Within r²SCAN, an O atom (bonded to 2 In and 1 Ga; 3.13 Å from the defect) at an O vacancy holding two H (charge 0; as two H on metals; the missing O was bonded to 1 In, 1 Ga and 1 Zn; nearest metals Ga at 1.8 Å, Zn at 2.2 Å, In at 2.3 Å, Zn at 2.8 Å and Ga at 3.6 Å) in InGaZnO<sub>4</sub> with an amorphous structure (remark: not checked against measurements; a learned potential made the glass; includes a lasting rearrangement of the glass; with the core hole its sign may differ) is found to have an initial-state O 1s binding-energy shift (relative to its element's mean in the defect-free film) of 0.30 eV and an initial-state O 1s binding-energy shift (relative to the same atom without the defect) of 0.04 eV.